Simulation summary

| Compound | Space group | System | Functional | Remark | Result | measured |
|---|---|---|---|---|---|---|
| Rb3CdH5 | I4/mcm | +2.4% biaxial strain in the (001) plane, other dimensions held | PBEsol | without LO-TO splitting | highest zone-center phonon 1413 cm⁻¹ | - |
| K2Rb3CsAs2 | P3m1 | at 2 GPa | r2SCAN | without LO-TO splitting | highest zone-center phonon 154 cm⁻¹ | - |
| Rh2GeSb | Pmc21 | - | PBEsol | - | formation energy -0.55 eV per atom | - |
| CdCu2GeSeSTe2 | Cm | - | PBEsol | - | volume 24.3 Å³ per atom | - |
| Ti3HfC2N2 | Pmmm | - | HSE06 | doubtful: it includes the strain energy of another functional's geometry | formation energy -1.43 eV per atom | - |
| ScGaLi2O4 | I-4 | - | PBEsol | - | elastic constant C33 127.4 GPa; elastic constant C44 52.86 GPa; Poisson's ratio (Hill average) 0.323 | - |
| Ni2SrSi2 | I4/mmm | - | HSE12s | - | density of states within about 0.2 eV of the Fermi level 0.454 states/eV per atom | - |
| Ga2Mg2S3Te2 | P-3m1 | - | MACE-MPA-0+D3(BJ) (machine-learned potential) | without LO-TO splitting | highest zone-center phonon 423 cm⁻¹ | - |
| Al5ScN6 | P-4m2 | -0.8% biaxial strain in the (110) plane | HSE06 | - | calculated band gap 3.83 eV | - |
| ZrIrP | F-43m | - | PBEsol | - | electron effective mass 0.21 electron masses | - |
| WTaSiC3 | P3m1 | - | TM | - | volume 12.3 Å³ per atom | - |
| BiScKCsTe4 | P2/m | - | AM05 | - | energy of mixing from K2ScBiTe4 and Cs2ScBiTe4 in the P2/m structure 1.127 meV/atom | - |
| In2O3 | R-3 | +2.25% shear strain between [11-20] and [1-100] | GW (G0W0 from HSE06) | - | calculated smallest direct gap 3.027 eV | In2O3 (Ia-3): optical gap = 3.75 eV (undoped) |
| Si3C | Imm2 | - | HSE06 | - | formation energy 0.48 eV per atom | - |
| CsAgCdTe2 | I-4m2 | - | PBEsol | doubtful | static dielectric constant 13.4 | - |
| InGaS2Se | Cm | +1.5% biaxial strain in the (001) plane | MACE-MPA-0 (machine-learned potential) | without LO-TO splitting | highest zone-center phonon 306 cm⁻¹ | - |